At the r2SCAN+SOC level, a (100) slab of MgPb2SSe2 (No. 44) (t_film = 10.2 Å) shows a calculated bandgap of 0.20 eV.